With rev-vdW-DF2, we obtain for Pd5Au7 in C2/m (remark: doubtful: it includes the strain energy of another functional's geometry) a formation energy of -0.1 eV/atom.
With optB88-vdW, we obtain for ScAuZn in #189 (remark: doubtful: it includes the strain energy of another functional's geometry) a formation energy of -0.7 eV/atom.
With PBEsol, we obtain for Zr5Fe4Co in P4/mmm a formation energy of -0.2 eV/atom.
With r2SCAN, we obtain for CoIn4 in #221 a formation energy of 0.1 eV/atom.